* wurtzite AlN (P63mc): HSE06@PBE theoretical minimum vertical band gap 5.619 eV [experimental value: band gap = 6.2 eV (wurtzite, 300 K, direct)]
* trigonal Zn3S2Te (P3m1): PET-OMAD-S (machine-learned potential) G_Hill 28.21 GPa, modulus of elasticity (Hill average) 73.68 GPa, elastic stiffness c11 108.3 GPa, elastic stiffness c12 42.96 GPa, elastic stiffness c13 36.45 GPa, elastic stiffness c33 121.8 GPa
* monoclinic Mg2CdHgTe4 (Cm): revPBE+D3(BJ) harmonic mean of the directional hole effective masses 0.274 m_0
* orthorhombic Si2GeO6 (C222): PET-OMAD-S (machine-learned potential) mean atomic volume 14.7 Å³/atom
* monoclinic ordered TiI1.5Br1.5 (Pm), on the lattice of Zr2I3Br3: PBE+D3(BJ) average nearest-neighbor distance 2.655 Å, ⟨d_NN⟩ (Ti site, 8-fold coordination) 2.807 Å
* tetragonal AsPS4 (I-4): PBE harmonic mean of the directional hole effective masses 0.734 m_0
* La2FeCoSi2 (P-4m2), -0.5% biaxial strain in the (100) plane: PBE unit-cell edge length c 7.361 Å, density 6.244 g cm⁻³, average nearest-neighbor distance 2.558 Å, smallest first-neighbour distance of lanthanum 3.036 Å, longest La–neighbour distance in the first coordination sphere 3.445 Å
* LiZr4N4Cl4 (R-3m), -1.5% biaxial strain in the (0001) plane: LDA theoretical energy band gap 0.00 eV
* trigonal In2AlAs2Sb (P3m1), -1.6% biaxial strain in the (0001) plane: PBEsol lowest ω_opt(Γ) (< 0 if imaginary) 31.37 cm-1
* zinc-blende ZnSe, -2.4% uniaxial strain along [110]: HSE06@PBE theoretical minimum vertical band gap 2.285 eV [experimental value: unstrained ZnSe (F-43m): band gap = 2.8 eV (bulk)]
* trigonal ordered Ge0.375Si0.625 (P3m1), -2% biaxial strain in the (0001) plane: HSE06 theoretical energy band gap 0.74 eV
* CuGaSeTe (Cc), +2% biaxial strain in the (100) plane: PBE a 8.317 Å, unit cell dimension b 8.496 Å, unit-cell edge length c 7.300 Å, density 5.399 g cm⁻³, average nearest-neighbor distance 2.515 Å, smallest first-neighbour distance of copper 2.461 Å